When a (001) slab of O11SrTa2V2 (Cm) (terminated by half a layer of SrO2, with V and 2 O beneath, from the bulk band edges) is calculated with r2SCAN meta-GGA, the electron affinity is 3.03 eV. We ran HSE06 hybrid DFT on the (100) surface of half-Heusler TiNiSn (F-43m) (ending in TiSn over Ni, from the bulk band edges) and found that its electron affinity is 4.14 eV. We ran HSE06 hybrid DFT on a (10-2) slab of AsLa3O3 (C2/m) (LaO3-terminated, with La beneath, from the bulk band edges) and found that its electron affinity is 1.18 eV. When a (10-1) slab of PbSe2 (lead diselenide) (C2/m) (Se-terminated, with Se and Pb beneath, from the bulk band edges) is calculated with HSE06 hybrid DFT, the electron affinity is 4.53 eV. When a (10-17) slab of ordered Sr0.5Ca0.5O (R-3m) (terminated by half a layer of Sr, with O beneath, from the bulk band edges) is calculated with r2SCAN meta-GGA, the electron affinity is -0.44 eV. We ran r2SCAN meta-GGA on a (100) slab of beta-GeO8P2Sr (O-terminated, with O and P beneath, from the bulk band edges) and found that its electron affinity is 4.28 eV. We ran HSE06 hybrid DFT on a (010) slab of IrSSb (Pca2_1) (S-terminated, with Ir beneath, from the bulk band edges) and found that its electron affinity is 4.32 eV. We ran HSE06 hybrid DFT on a (001) slab of alpha-strontium diphosphate (SrO2-terminated, with P beneath, from the bulk band edges) and found that its electron affinity is 0.07 eV. When a (010) slab of ordered GeTe0.5Se0.5 (Pmc2_1) (GeTe-terminated, with GeSe beneath, from the bulk band edges) is calculated with r2SCAN+rVV10, the electron affinity is 4.40 eV. We ran r2SCAN meta-GGA on a (11-20) slab of Cs3H18N9Y2 (R-3c) (terminated by 2 H, with 2 H and 2 Cs beneath, from the bulk band edges) and found that its electron affinity is 0.44 eV. When a (110) slab of Ba3O20Si4TeZn6 (C2/m) (O-terminated, with Zn (out of ZnO) and O beneath, from the bulk band edges) is calculated with HSE06 hybrid DFT, the electron affinity is 2.53 eV. We ran r2SCAN meta-GGA on the (103) surface of Sr2Cu3O4Br2 (I4/mmm) (ending in half a plane of Cu over O2Br, from the bulk band edges) and found that its electron affinity is 4.27 eV. We ran r2SCAN+U on the (010) surface of La3MoO7 (P212121) (ending in O over O (out of 3 O), half a plane of La2Mo2, 2 O (out of 3 O), La4O6, O, 3 O and La2Mo2, from the bulk band edges) and found that its electron affinity is 2.70 eV. We ran HSE06 hybrid DFT on a (110) slab of AgCuIn2Se4 (I-4) (Se-terminated, with AgIn beneath, from the bulk band edges) and found that its electron affinity is 4.95 eV. We ran HSE06 hybrid DFT on a (001) slab of goethite (ferric oxyhydroxide) (H-terminated, with half a layer of O, half a layer of O and Fe beneath, from the bulk band edges) and found that its electron affinity is 4.58 eV. We ran HSE06 hybrid DFT on a (311) slab of Cu2O4Zn (Fd-3m) (terminated by 3 O, with O beneath, from the bulk band edges) and found that its electron affinity is 5.87 eV. When a (10-11) slab of AgInMo2O8 (silver indium molybdate) (P-3m1) (terminated by half a layer of Ag, with O beneath, from the bulk band edges) is calculated with HSE06 hybrid DFT, the electron affinity is 3.67 eV. When a (11-20) slab of Nb3O6Zr (R-3) (O-terminated, with O, NbO and NbO beneath, from the bulk band edges) is calculated with r2SCAN meta-GGA, the electron affinity is 3.93 eV. When the (100) surface of PtN2 (Pa-3) (ending in N over Pt, from the bulk band edges) is calculated with HSE06 hybrid DFT, the electron affinity is 3.51 eV. When a (10-11) slab of As2CaMn2 (P-3m1) (Mn-terminated, with As beneath, from the bulk band edges) is calculated with r2SCAN meta-GGA, the electron affinity is 2.97 eV. When a (010) slab of O5Sn2W (P2_1/c) (O-terminated, with Sn beneath, from the bulk band edges) is calculated with r2SCAN+rVV10, the electron affinity is 3.99 eV. We ran r2SCAN meta-GGA on a (10-11) slab of Ba3O4Zn (R-3c) (terminated by half a layer of BaZnO, with Ba beneath, from the bulk band edges) and found that its electron affinity is 0.88 eV. When the (11-1) surface of CuAlSeS (Cc) (ending in Se over Al, Se and Al, from the bulk band edges) is calculated with r2SCAN meta-GGA, the electron affinity is 3.70 eV. When a (101) slab of BaH8Mg2Os (P4_2/mmc) (terminated by half a layer of H, with H beneath, from the bulk band edges) is calculated with r2SCAN meta-GGA, the electron affinity is 2.76 eV.